Ni6 Rh3 Sc2 Y1 in C2/m, No. 12 by GAM → heat of formation -0.33 eV atom⁻¹
Ru3CuAl2 in P3m1, on the lattice of Ag3CuAl2 by HSE12s+SOC → calculated E_gap 0.00 eV
Ta1 Zn5 in P-62m, No. 189, on the lattice of TaAu5 by hybrid DFT (HSE06) → calculated E_gap 0.00 eV
Co3CuAl2 in P4mm by DFT (PBEsol) → a 2.791 Å, lattice parameter c 8.752 Å, theoretical density 7.168 g/cm3, mean nearest-neighbor separation 2.425 Å, shortest bond length from Cu to its first coordination sphere 2.469 Å, longest Cu–neighbour distance in the first coordination sphere 3.012 Å